BaRh4SO7 in R-3m (far pair) was studied in r2SCAN, where its shortest S–S distance equals 4.736 Å.

Ru3ZnSi2 in P4/mmm was studied in vdW-DF-C09 (remark: doubtful: it includes the strain energy of another functional's geometry), where its formation energy from the elements equals -0.46 eV/atom.